DFT results

Compound	Space group	System	Functional	Remark	Result
gaseous [MoEt4]2	-	-	ωB97M-V//PBE0-D3(BJ)	spin-contaminated; a ground state's spin is unsure	ground-state spin multiplicity 1
gaseous SI2	-	name: sulfur diiodide	ωB97M-V//ωB97X-D3(BJ)	-	adiabatic ionization energy 8.75 eV
beta-Si₃N₄	-	N-site vacancy neighboring a Si-site vacancy (V(N)–V(Si)), charge state -3, at the N site with 3 Si neighbors at 1.73 Å	DFT-r2SCAN	such values missed their lab check	initial-state N 1s binding-energy shift from the perfect crystal (one atom 2.2 Å from the defect's centre) -3.58 eV; initial-state N 1s binding-energy shift from the perfect crystal (mean over 2 atoms 2.3 Å from the defect's centre) -3.89 eV; initial-state N 1s binding-energy shift from the perfect crystal (one atom 2.7 Å from the defect's centre) -1.30 eV; initial-state N 1s binding-energy shift from the perfect crystal (mean over 2 atoms 3.0 Å from the defect's centre) -1.38 eV; initial-state N 1s binding-energy shift from the perfect crystal (mean over 2 atoms 3.1 Å from the defect's centre) -1.19 eV; initial-state N 1s binding-energy shift from the perfect crystal (mean over 2 atoms 3.4 Å from the defect's centre) -1.14 eV
theta-Al₂O₃	-	N incorporated on the O sublattice neighboring an Al-site vacancy (N(O)–V(Al)), charge +3, at a 3-fold site of O, Cs symmetry, local vibrational mode: the 2nd highest of 2	DFT-r2SCAN	its lab check passed, but had no case like this	harmonic wavenumber 1060 cm-1; harmonic wavenumber (¹⁵N in place of ¹⁴N at the defect's N) 1038 cm-1
Be–Lu pair (neutral atoms, isolated)	-	lowest-energy spin-unrestricted solution found	scalar-relativistic PBE0	unlike r2SCAN's	net number of unpaired spins (0.3 Å apart) 1; net number of unpaired spins (0.35 Å apart) 1
bare Rh(111)	-	C atom (bonded to 3 H and N) of intact adsorbed MeNH2, coverage 1.01 per nm²	PBEsol ΔSCF on r2SCAN+rVV10 geometries	its lab check passed, but had no case like this	core-level C 1s binding energy (from the Fermi level, calibrated to one measured line) 285.55 eV
gaseous ZnMe2(NCMe)	-	name: (acetonitrile)dimethylzinc	PBE0-D3(BJ)//ωB97X-D3(BJ)	not checked against measurements	vertical ionization energy 8.30 eV; adiabatic ionization energy 7.36 eV
near-interface C dangling bond with three Si back-bonds at SiO₂/4H-SiC(1-100)	-	0.4 Å from interface 1, 4H-SiC side	HISS	one site in one model; the same calculation in HSE06 failed its lab check	transition level above valence band of 4H-SiC (0/-1) 2.25 eV
Mo(110) with a terrace Cl coverage of 5.4 nm⁻²	-	etch step *MoOCl3 + *Cl → MoOCl4(g) (the Mo is an adatom, and takes Cl from the terrace), 1.12 nm² supercell	rev-vdW-DF2//r2SCAN+rVV10	not checked against measurements; the saddle may be that of another motion	overall barrier (largest rise from any state to a later one, desorption included) 5.63 eV
low-density amorphous InGaZnO₄ (5.24 g/cm³)	-	O atom (bonded to 1 In, 1 Ga and 1 Zn; 2.73 Å from the defect) at interstitial H (charge -1; as a hydroxyl; nearest metals Ga at 2.5 Å, In at 2.6 Å, Zn at 2.8 Å, In at 3.0 Å and In at 3.1 Å)	HSE06 on r2SCAN geometries	such values missed their lab check; a learned potential made the glass; metals trap two of the electrons, and in HSE06 such forms are almost never as stable as charge +1	quadrupole coupling C_Q of ¹⁷O 6.14 MHz
the gas-phase dissociative ionization e⁻ + SnBrI2 → SnBrI⁺ + I + 2 e⁻	-	-	r2SCAN-D4//ωB97X-D3(BJ)	not checked against measurements	thermochemical threshold energy at 0 K 10.07 eV
gas-phase dissociation ZnMe(SH) → Zn(SH) + CH3	-	-	r2SCAN-D4//ωB97X-D3(BJ)	not checked against measurements	bond dissociation energy at 0 K 2.93 eV
a-InGaZnO (In:Ga:Zn = 2:1:2)	-	Ga atom (bonded to 4 O; to 5 O without the defect; 2.08 Å from the defect) at an O vacancy (charge +2; the missing O was bonded to 2 In, 1 Ga and 1 Zn; nearest metals Ga at 2.1 Å, Zn at 2.4 Å, In at 2.4 Å, In at 2.6 Å and Ga at 3.2 Å)	HSE06 on r2SCAN geometries	such values missed their lab check; a learned potential made the glass; the sign means little, as η is near 1	quadrupole coupling C_Q of ⁷¹Ga -22.4 MHz
the reaction NH* → H* + N* on Co(0001)	-	-	harmonic transition-state theory on optB88-vdW//rev-vdW-DF2	the same calculation in rev-vdW-DF2 missed its lab check on barriers	log10 of the forward rate constant in s⁻¹ (200 °C) 1.6; log10 of the forward rate constant in s⁻¹ (300 °C) 3.6; log10 of the forward rate constant in s⁻¹ (400 °C) 5.1; log10 of the backward rate constant in s⁻¹ (300 °C, per site at unit coverages) 3.8
wurtzite BeO	P6₃mc, hexagonal	H interstitial (Hᵢ), in the q = +1 charge state	DFT-r2SCAN	rough, as an atom is too loosely held to be harmonic	stretching force constant between H and O (the nearest O) 48.6 eV/Å²; stretching force constant between H and Be (the nearest Be) 3.1 eV/Å²; stretching force constant between H and Be (the 2nd to 4th nearest Be) 1.9 eV/Å²; stretching force constant between H and O (the 2nd to 4th nearest O) -0.6 eV/Å²
amorphous SiO₂ with a methylated surface, used as a model of SiOCH, having 2.8 Si-CH₃ and 1.4 OH per square nanometer	-	trimethylaluminium adsorbed, surface cell area 1.45 nm²	rev-vdW-DF2//r2SCAN+rVV10	not checked against measurements; one patch of a glass that a learned potential made; the slab may have a lower form	molecular adsorption energy (negative if bound) -0.86 eV
CH₃C(CH₃)N* → CH₃C(CH₂)N* + H* on the N-terminated ε-TaN(10-11) surface	-	-	RPBE//rev-vdW-DF2	not checked against measurements	reaction energy (each species adsorbed separately) -0.67 eV
the reaction CH3C(O)CHCCH* → CH2C(O)CHCCH* + H* on Al/Ir-terminated IrAl(110)	-	-	harmonic transition-state theory on r2SCAN+rVV10//rev-vdW-DF2	the same calculation in rev-vdW-DF2 missed its lab check on barriers	log10 of the forward rate constant in s⁻¹ (200 °C) 2.7; log10 of the forward rate constant in s⁻¹ (300 °C) 4.4; log10 of the forward rate constant in s⁻¹ (400 °C) 5.5; log10 of the backward rate constant in s⁻¹ (300 °C, per site at unit coverages) 2.0
Mo(CO)₆ adsorbed on Cl-terminated Si(100)-(2×1) with one Cl per dimer atom	-	intact molecule, surface coverage 0.85 nm^-2	r2SCAN+rVV10	-	shortest nonbonded distance from adsorbate O to surface Cl 3.31 Å
unsupported 8-cation-layer Hf₀.₅Zr₀.₅O₂ (100) slab cleaved from the tetragonal P42/nmc phase	-	planes indexed in a 3.6 × 3.6 × 5.2 Å lattice, alternating hafnium and zirconium planes, 2 F replacing oxygen at each of 2 site(s) per 37 Å² per face	r2SCAN+rVV10	not checked against measurements; it may have no barrier to the lower form; only metastable	surface energy (mean of both faces, relative to the crystal and free HF and H2O at 0 K) -0.3 J/m2; energy relative to the bulk monoclinic (P21/c) phase and free HF and H2O at 0 K 11.0 meV per cation; energy above the lowest structure found for this film 42 meV per cation; magnitude of the difference between its faces' vacuum levels 0.00 eV
gas-phase dissociative electron attachment e⁻ + WF6(NMe3) → WF5(NMe3)⁻ + F	-	-	ωB97M-V//ωB97X-D3(BJ)	not checked against measurements	thermochemical threshold energy at 0 K 1.89 eV
divacancy formed by removing two adjacent Te atoms from the same plane of a free-standing GaTe monolayer	-	-	rev-vdW-DF2	depends on the cell's size; not checked against measurements	binding energy (positive if they attract) (between neutral defects) 0.37 eV
reaction Mo(N(CH3)2)4(g) + 2/3 Si3H8(g) → MoSi2(s) + 4 HN(CH3)2(g) + 2/3 H2(g)	-	-	ωB97M-V with measured sublimation enthalpies and rev-vdW-DF2's formation energy of the solid	this method missed its lab check	reaction enthalpy at 298 K -4.38 eV
clean tungsten (110) surface	-	reaction [C2H3O2]* + Hf(NMe2)4 → NMe2* + [C2H3O2]Hf(NMe2)3* (Hf(NMe2)4 = tetrakis(dimethylamido)hafnium) at a full inhibitor layer of acetic acid (bound by AcOH → C2H3O2* + ½ H2; 7.4 per nm²), less one molecule per cell,, 10 Pa gas pressure, 1.48 nm² cell	transition-state theory on rev-vdW-DF2//r2SCAN+rVV10	not checked against measurements; from a constrained structure, not a true saddle; with estimated vibrations	log10 of the rate constant of the reaction from the adsorbed state in s⁻¹ (250 °C) -42.3
the aqueous cleavage of the Si-Ge bond of Si(GeH3)(OH)2-GeH3 (a cluster model of SiGe) by water	-	3 further explicit waters, in pure water, an alternative to the lowest path found, direct path with no adduct	LC-ωPBE-D3(BJ)/SMD//B3LYP-D4	this method missed its lab check; ωB97M-V's barriers for Ge and SiGe are far above those from measured etch rates	Gibbs energy barrier at 25 °C (largest rise from the reactants or any minimum reached first) 95.4 kJ/mol
bilayer of α-In2Se3-type In2S3 (fourfold side down) on α-In2Se3-type In2S3 (fourfold side up) in AcBbA AcCbA stacking	-	site order: bottom to top, uppercase = anion	HSE06-D3(BJ) on r2SCAN+rVV10 geometries	not checked against measurements; a layer's own planes slip at some shifts, so it may keep its form only by symmetry; sensitive to the layer spacing, which this method didn't relax	energy relative to AcBbA BaAcB stacking 127.64 meV per unit cell
Ir	Fm-3m, cubic	unsupported nanowire of diameter 0.44 nm with its axis along [111], made, 7 atoms per unit cell	RPBE on rescaled r2SCAN geometries	-	largest atomic magnetic moment 1.44 μB; lowest atomic magnetic moment (negative if opposed to the largest) 0.40 μB; net sum of the atomic magnetic moments (per 7-atom cell) 7.51 μB
NiSi2	Fm-3m	free-standing 1.86 nm thick (111) film, 18 atomic layers, both faces Si-terminated and cut 0.78 Å above the next Ni layer, 300 K, current along [1-21]	PBEsol on rescaled r2SCAN geometries	not checked against measurements	ballistic conductance per width 12.5 G₀/nm; ballistic conductance per cross-sectional area 0.519 ×10¹⁵ S/m²; ratio to the bulk's ballistic conductance per area 0.854; ratio to the bulk's conductivity (at the same constant relaxation time) 0.649
Mn–Fe pair (neutral atoms, isolated)	-	lowest-energy state found, μ > 0 for Fe(δ+) polarity	scalar-relativistic r2SCAN	-	dipole moment (1.1 Å apart) -0.23 D; dipole moment (1.2 Å apart) -0.24 D; dipole moment (1.3 Å apart) -0.26 D; dipole moment (1.4 Å apart) -0.22 D; dipole moment (1.5 Å apart) -0.26 D; dipole moment (1.6 Å apart) 0.27 D
gas-phase electron-impact dissociative ionization SOF₄ + e⁻ → O⁺ + SF₄ + 2e⁻	-	-	r2SCAN-D4//ωB97X-D3(BJ)	not checked against measurements	thermochemical threshold energy at 0 K 17.49 eV
N on O's site in amorphous Ga-Zn oxide (Ga:Zn = 2:1)	-	at an O site originally bonded to Ga at 1.89 Å, Ga at 1.93 Å, Ga at 1.96 Å	DFT-r2SCAN	a learned potential made the glass; not checked against measurements, and a related check on crystals missed; one site in one model; includes a lasting rearrangement of the glass	transition level above valence band (+1/-1) 0.32 eV
the aqueous oxidation of the Si-H bond of SiH(SiH3)2-H (a cluster model of silicon) by H2O2 with H3O⁺	-	3 further explicit waters, etchant at 1 mol/L, its parts already together, one-step oxidation	B3LYP-D4/C-PCM	this method missed its lab check	Gibbs energy rise at 25 °C (between the two points that set ωB97M-V's barrier) 114.9 kJ/mol